Simulation summary

Formula; Space group; Method; Result
Ba2 Fe1 O6 Pd1; Fm-3m, No. 225; hybrid DFT (HSE06); computed direct band gap 0.17 eV
Mn4 O12 P3; P-1, No. 2; hybrid DFT (HSE06); computed direct band gap 1.99 eV
O12 Pu4 Sr1; C2/m, No. 12; hybrid DFT (HSE06); computed direct band gap 2.01 eV
Bi1 Cl8 Fe2; C2/m, No. 12; r2SCAN+U+rVV10; "computed direct band gap 0.17 eV; computed band gap with SOC 0.16 eV"